Calculated properties

r2SCAN run on In5GaAs3Sb3 (No. 25) finished: formation energy = -0.29 eV per atom